First-principles data

According to GGA-PBEsol, a sheet of Ga6Te3SeS2 (remark: doubtful: it includes the strain energy of another functional's geometry) has a ΔE_mix vs. isostructural 2D Ga2TeSe and 2D Ga2TeS of -1.760 meV atom⁻¹.